ZrPt₂O₆ [P3̄1m] by PBEsol -> VRH shear modulus G 88.47 GPa, Young's modulus (Voigt–Reuss–Hill average) 234.0 GPa, elastic modulus C11 385.5 GPa, elastic modulus C12 202.7 GPa, elastic modulus C13 182.5 GPa
Mg2Os2P [P4/mbm] by PBEsol -> average volume per atom 16 A^3/atom